{"formula": "Ga2InN3", "sg": "P-3m1", "xc": "HSE06", "theoretical energy band gap [eV]": 1.7}
{"formula": "HfPN3", "sg": "Amm2", "xc": "PBEsol", "E_form [eV per atom]": -1.0}
{"formula": "monoclinic Ti₅CN₄", "sg": "C2/m, no. 12", "case": "(001) biaxial strain, ε = -1%", "xc": "GFN1-xTB (tight binding)", "mean atomic volume [Å3/atom]": 9}
{"formula": "cubic CdZnSc₄O₈", "sg": "F4̄3m, no. 216", "case": "pressure: 20 GPa", "xc": "LDA", "theoretical direct gap Eg,dir [eV]": 3.231}
{"formula": "Hf2SnSiO8", "sg": "P-1", "case": "+1% biaxial strain in the (010) plane", "xc": "r²SCAN+rVV10", "remark": "doubtful: it includes the strain energy of another functional's geometry", "E_strained − E_unstrained [meV/atom]": 4.013}
{"formula": "tetragonal PtCoNiSi₆", "sg": "I4mm, no. 107", "xc": "MACE-MPA-0 (machine-learned potential)", "remark": "without LO-TO splitting", "top zone-centre optical mode [cm⁻¹]": 346}
{"formula": "tetragonal Ge₂HfTiO₆", "sg": "P4/mmm, no. 123", "xc": "LDA", "theoretical energy band gap [eV]": 1.1}
{"formula": "hexagonal ordered W₀.₆Mo₀.₄N", "sg": "P6̄m2, no. 187", "case": "-0.8% uniaxial strain parallel to [112̄0]", "xc": "PET-MAD-S 1.6 (machine-learned potential)", "E_strained − E_unstrained [meV/atom]": 0.785, "uniaxial stress σ (positive in tension) [GPa]": -3.215}
{"formula": "monoclinic HfZr₂TiSi₄", "sg": "Pm, no. 6", "case": "(001) biaxial strain, ε = +1%", "xc": "PET-OMat-S (machine-learned potential)", "mean atomic volume [Å3/atom]": 17}
{"formula": "tetragonal In₂BAlN₄", "sg": "I4̄, no. 82", "case": "(001) biaxial strain, ε = -1%", "xc": "PET-MAD-S 1.6 (machine-learned potential)", "mean atomic volume [Å3/atom]": 11}
{"formula": "cubic Ba₂RhVO₆", "sg": "Fm3̄m, no. 225", "xc": "PBE+U", "largest local magnetic moment (spin contribution) [μB]": 0.000}
{"formula": "wurtzite GaSb", "xc": "PBEsol", "remark": "doubtful", "elastic constant C33 [GPa]": 100.2, "polycrystalline longitudinal sound velocity [km s⁻¹]": 3.866, "expt.": "GaSb (F-43m): longitudinal speed of sound 4.3 km/s"}